Computed values

formula & system & functional & remark & result \\
\hline
a-Si3N4 with 4.3 NH2/nm² and 4.3 NH/nm² & reaction [C4H11O3Si]* + Ru(tmm)(CO)3 → [C4H11O3Si]Ru(tmm)(CO)2* + CO (Ru(tmm)(CO)3 = tricarbonyl(trimethylenemethane)ruthenium) at a full inhibitor layer of butyltrihydroxysilane (bound by Si(nBu)(OH)3 + NH2* → SiC4H11O3* + NH3; 3.4 per nm²), A = 1.16 nm², P = 10 Pa & transition-state theory on optB88-vdW//r2SCAN+rVV10 & not checked against measurements; its edge-sharing tetrahedra may be unusually reactive; one patch of a glass that a learned potential made; the slab has a lower form; with estimated vibrations & Arrhenius activation energy Ea with the adsorbed state as initial state, T = 250 °C 1.95 eV; base-10 logarithm of the unimolecular rate constant from the adsorbed state in s⁻¹ at 250 °C -5.3; log10 of the reverse rate constant in s⁻¹ at 250 °C 10.2; activation energy from the local Arrhenius slope for gaseous product desorption at 250 °C 0.13 eV; log10 of the rate coefficient for desorption of the gaseous product in s⁻¹ at 250 °C 12.3; log10 of the probability of reaction per gas-surface collision at 250 °C -17.0 \\
amorphous SiO2 with 4.1 OH per nm² & reaction O-H* + MoO2Cl2 → O-MoO2Cl* + HCl at a full inhibitor layer of 2,2,6,6-tetramethyl-3,5-heptanedione (enol) (bound by Hthd + OH* → C11H19O2* + H2O; 1.4 per nm²), less one molecule per cell,, 1.45 nm² cell, gas at 10 Pa & transition-state theory on ωB97M-V//r2SCAN+rVV10 & not checked against measurements; one patch of a glass that a learned potential made; the slab has a lower form; with estimated vibrations & Arrhenius activation energy Ea with the adsorbed state as initial state, T = 400 °C 0.67 eV; base-10 logarithm of the unimolecular rate constant from the adsorbed state in s⁻¹ at 400 °C 8.2; log10 of the reverse rate constant in s⁻¹ at 400 °C 9.4; activation energy from the local Arrhenius slope for gaseous product desorption at 400 °C 0.38 eV; log10 of the rate coefficient for desorption of the gaseous product in s⁻¹ at 400 °C 12.8; log10 of the probability of reaction per gas-surface collision at 400 °C -2.4 \\
clean (110) facet of W & reaction iPrOH → OiPr* + H* (by O-H scission; iPrOH = isopropanol), A = 1.13 nm², P = 10 Pa & transition-state theory on optB88-vdW//r2SCAN+rVV10 & r2SCAN+rVV10 missed its lab check on sticking probabilities & Arrhenius activation energy Ea with the adsorbed state as initial state, T = 250 °C 0.18 eV; base-10 logarithm of the unimolecular rate constant from the adsorbed state in s⁻¹ at 250 °C 10.6; log10 of the reverse rate constant in s⁻¹ at 250 °C -3.8; log10 of the probability of reaction per gas-surface collision at 250 °C 0.0 \\
clean (0001) facet of Ru & reaction RuCp2 → C10H9Ru* + H* (by C-H scission; RuCp2 = bis(cyclopentadienyl)ruthenium) at a full inhibitor layer of butanal (bound by butanal → C4H7O* + ½ H2; 3.8 per nm²), A = 1.57 nm², P = 10 Pa & transition-state theory on r2SCAN+rVV10 & not checked against measurements; the inhibitors move aside, over an unknown barrier; with estimated vibrations & Arrhenius activation energy Ea with the adsorbed state as initial state, T = 250 °C 1.63 eV; log10 of the attempt frequency for reaction from the adsorbed state in s⁻¹ at 250 °C 12.1; base-10 logarithm of the unimolecular rate constant from the adsorbed state in s⁻¹ at 250 °C -3.6; log10 of the reverse rate constant in s⁻¹ at 250 °C -0.3; log10 of the probability of reaction per gas-surface collision at 250 °C -14.1 \\